DFT results

When an O atom (bonded to 3 In; 3.93 Å from the defect) at interstitial H (charge -1; as a hydroxyl; nearest metals In at 2.5 Å, In at 2.5 Å, In at 2.8 Å, In at 3.0 Å and In at 3.3 Å) in In-Ga-O in the amorphous phase (In:Ga at. ratio 3:1) is calculated with r2SCAN (remark: such values missed their lab check; a learned potential made the glass; it may ionize in a larger cell; metals trap two of the electrons, and in HSE06 such forms are almost never as stable as charge +1; includes a lasting rearrangement of the glass), the ¹⁷O quadrupole coupling C_Q (eQV_zz/h) is 4.00 MHz and the electric field gradient asymmetry parameter is 0.46.
When an O atom (neighbours Zn at 1.99 Å (which has 4 O), In at 2.15 Å (5 O), In at 2.15 Å (5 O), In at 2.17 Å (6 O); 2.56 Å from the defect) at an O vacancy (charge 0; the missing O was bonded to 4 In; nearest metals In at 1.8 Å, In at 2.1 Å, In at 2.4 Å, In at 2.6 Å and In at 3.8 Å) in amorphous In-Ga-Zn oxide (In:Ga:Zn = 3:1:1) is calculated with LAK on r²SCAN geometries (remark: such values missed their lab check; a learned potential made the glass), the ¹⁷O quadrupole coupling C_Q (eQV_zz/h) is 2.52 MHz and the electric field gradient asymmetry parameter is 0.37.
We ran r2SCAN on an O atom (bonded to 2 Ga and 1 Zn; 3.80 Å from the defect) at an O vacancy (charge +2; the missing O was bonded to 2 Ga and 1 Zn; nearest metals Ga at 1.9 Å, Zn at 2.3 Å, Ga at 2.6 Å, Zn at 3.2 Å and Zn at 3.2 Å) in amorphous mixed oxide of indium, gallium and zinc in the atomic proportions 1:2:1 (remark: such values missed their lab check; a learned potential made the glass) and found that its ¹⁷O quadrupole coupling C_Q (eQV_zz/h) is 4.58 MHz and its electric field gradient asymmetry parameter is 0.72.
We ran r2SCAN on an O atom (bonded to 4 In at 2.10 to 2.43 Å) in amorphous In2O3 (defect-free, quenched sample 5) (remark: such values missed their lab check; a learned potential made the glass) and found that its ¹⁷O quadrupole coupling C_Q (eQV_zz/h) is -2.85 MHz and its electric field gradient asymmetry parameter is 0.42.
We ran r2SCAN on an O atom (bonded to 1 Ga and 1 Zn; to 1 In, 1 Ga and 1 Zn without the defect; 1.43 Å from the defect) at interstitial H (charge -1; as a hydroxyl; nearest metals Zn at 2.4 Å, Ga at 2.5 Å, In at 2.6 Å, Zn at 2.7 Å and Zn at 2.7 Å) in amorphous mixed oxide of indium, gallium and zinc in the atomic proportions 1:4:1 (remark: such values missed their lab check; a learned potential made the glass; it may ionize in a larger cell; metals trap two of the electrons, and in HSE06 such forms are almost never as stable as charge +1) and found that its ¹⁷O quadrupole coupling C_Q (eQV_zz/h) is -5.98 MHz and its electric field gradient asymmetry parameter is 0.39.
We ran HSE06 on r²SCAN geometries on an O atom (bonded to 1 In and 3 Zn; 3.17 Å from the defect) at interstitial H (charge +1; as a hydroxyl; nearest metals Ga at 2.4 Å, Zn at 2.6 Å, Zn at 2.6 Å, Ga at 2.8 Å and Zn at 3.1 Å) in amorphous mixed oxide of indium, gallium and zinc in the atomic proportions 1:3:6 (remark: such values missed their lab check; a learned potential made the glass; the sign means little, as η is near 1) and found that its ¹⁷O quadrupole coupling C_Q (eQV_zz/h) is -1.71 MHz.
We ran r2SCAN on an O atom (bonded to 2 In and 1 Ga; 3.41 Å from the defect) at an O vacancy with one H 2.3 Å away (charge -1; as H on metal; the missing O was bonded to 1 In and 2 Ga; the metals nearest to the vacant site are Ga at 1.7 Å, In at 1.7 Å, Ga at 2.2 Å, Zn at 3.2 Å and In at 3.2 Å) in amorphous mixed oxide of indium, gallium and zinc in the atomic proportions 2:1:1 (remark: such values missed their lab check; a learned potential made the glass; it may ionize in a larger cell; metals trap two of the electrons, and in HSE06 such forms are almost never as stable as charge +1; the sign means little, as η is near 1) and found that its ¹⁷O quadrupole coupling C_Q (eQV_zz/h) is 4.65 MHz and its electric field gradient asymmetry parameter is 0.96.
When an O atom (bonded to 1 In and 2 Ga; 3.59 Å from the defect) at an O vacancy with one H 2.1 Å away (charge -1; as H on metal; the missing O was bonded to 1 In and 2 Ga; the metals nearest to the vacant site are Ga at 1.6 Å, Ga at 1.6 Å, In at 2.3 Å, Ga at 3.5 Å and Ga at 3.8 Å) in amorphous mixed oxide of indium, gallium and zinc in the atomic proportions 2:3:1 is calculated with HSE06 on r²SCAN geometries (remark: such values missed their lab check; a learned potential made the glass; metals trap two of the electrons, and in HSE06 such forms are almost never as stable as charge +1), the ¹⁷O quadrupole coupling C_Q (eQV_zz/h) is 5.02 MHz.